harmonic transition-state theory on RPBE//rev-vdW-DF2 predicts that the reaction SiCl4* → SiCl3* + Cl* on Si-terminated CoSi2(111) precovered with 3.4 acac per nm² (1.49 nm² cell, acac: acetylacetonate) (remark: the surface itself rearranges; the layer rearranges into a lower form than its reference; the layer has a lower arrangement that the search missed; the barrier may be too high, as the path starts above the reactants' lowest state; counts from the reactant's rearranged layer; the top may be too high, as its layer is in a higher form than the reactant's; the barrier may be too low, as DFT didn't follow the whole path; may be too fast, as any rise to the separated fragments isn't counted; the reactant is unbound in this method, so this means little) has a log10 of the forward rate constant in s⁻¹ (200 °C) of -6.8, a log10 of the forward rate constant in s⁻¹ (300 °C) of -3.3 and a log10 of the forward rate constant in s⁻¹ (400 °C) of -0.8.
harmonic transition-state theory on rev-vdW-DF2 predicts that the reaction ZrCp2Cl2* + Al(N(CH3)2)2* → ZrCp2Cl* + Al(N(CH3)2)2Cl* on Al-terminated D023-ZrAl3(110) (remark: this method missed its lab check on barriers) has a log10 of the forward rate constant in s⁻¹ (200 °C, per site at unit coverages) of 5.7, a log10 of the forward rate constant in s⁻¹ (300 °C, per site at unit coverages) of 6.7, a log10 of the forward rate constant in s⁻¹ (400 °C, per site at unit coverages) of 7.4 and a log10 of the backward rate constant in s⁻¹ (300 °C, per site at unit coverages) of 2.2.
harmonic transition-state theory on rev-vdW-DF2 predicts that the reaction Ru(EtCp)(dmpd)* → Ru(CH3C(CH)CHC(CH2)CH3)(EtCp)* + H* on Ru(10-15) precovered with 5.9 O per nm² (1.69 nm² cell, dmpd: 2,4-dimethylpentadienyl) (remark: this method missed its lab check on clean surfaces' barriers; the layer rearranges into a higher form than its reference, and a lower one may exist; the search may have missed a lower arrangement of the layer; may be too fast, as any rise to the separated fragments isn't counted) has a log10 of the forward rate constant in s⁻¹ (200 °C) of 8.8, a log10 of the forward rate constant in s⁻¹ (300 °C) of 9.6, a log10 of the forward rate constant in s⁻¹ (400 °C) of 10.2 and a log10 of the reaction probability per collision from the gas (300 °C, if the layer doesn't block it) of 0.0.
harmonic transition-state theory on rev-vdW-DF2 predicts that the reaction Ir(CH2CHCH2)3* → Ir(CH2CHCH2)2(CH2CCH2)* + H* on Ir(211) precovered with 2.2 CH2CHCH2 per nm² (1.82 nm² cell) (remark: this method missed its lab check on clean surfaces' barriers; may be too fast, as any rise to the separated fragments isn't counted) has a log10 of the forward rate constant in s⁻¹ (200 °C) of 5.6, a log10 of the forward rate constant in s⁻¹ (300 °C) of 6.9, a log10 of the forward rate constant in s⁻¹ (400 °C) of 7.8 and a log10 of the reaction probability per collision from the gas (300 °C, if the layer doesn't block it) of 0.0.
harmonic transition-state theory on RPBE//rev-vdW-DF2 gives HCOOH* → CHOH* + O* on EtCp-precovered Mo(110) (2.3 EtCp/nm²) (in-plane cell area 1.75 nm²) a log10 of the forward rate constant in s⁻¹ (200 °C) of 6.3, a log10 of the forward rate constant in s⁻¹ (300 °C) of 7.5, a log10 of the forward rate constant in s⁻¹ (400 °C) of 8.4 and a log10 of the backward rate constant in s⁻¹ (300 °C, per site at unit coverages) of 2.3.
harmonic transition-state theory on optB88-vdW//rev-vdW-DF2 predicts that the surface step NiCl₂* + Al* ⟶ AlCl* + NiCl* on NiAl(100) terminated by Al (remark: the same calculation in rev-vdW-DF2 missed its lab check on barriers; the saddle is only one stage's, and another may be higher; DFT didn't follow the whole path) has a log10 of the forward rate constant in s⁻¹ (200 °C, per site at unit coverages) of 5.3, a log10 of the forward rate constant in s⁻¹ (300 °C, per site at unit coverages) of 6.7, a log10 of the forward rate constant in s⁻¹ (400 °C, per site at unit coverages) of 7.6 and a log10 of the backward rate constant in s⁻¹ (300 °C, per site at unit coverages) of 7.1.
harmonic transition-state theory on optB88-vdW//rev-vdW-DF2 gives the reaction Cu(dmap)* → Cu(CH3N(CH3)CH2C(CH3)O)* + H* on Al/Cu-terminated θ-CuAl2(101) (dmap: 1-dimethylamino-2-propoxide) (remark: the same calculation in rev-vdW-DF2 missed its lab check on barriers; the barrier may be too low, as DFT didn't follow the whole path) a log10 of the forward rate constant in s⁻¹ (200 °C) of -2.9, a log10 of the forward rate constant in s⁻¹ (300 °C) of 0.0, a log10 of the forward rate constant in s⁻¹ (400 °C) of 2.1 and a log10 of the backward rate constant in s⁻¹ (300 °C, per site at unit coverages) of 5.8.
harmonic transition-state theory on RPBE//rev-vdW-DF2 gives HCOOH* → CHOH* + O* on EtCp-precovered Rh(211) (1.7 EtCp/nm²) (in-plane cell area 1.78 nm²) a log10 of the forward rate constant in s⁻¹ (200 °C) of 0.2, a log10 of the forward rate constant in s⁻¹ (300 °C) of 2.3, a log10 of the forward rate constant in s⁻¹ (400 °C) of 3.7 and a log10 of the backward rate constant in s⁻¹ (300 °C, per site at unit coverages) of -0.1.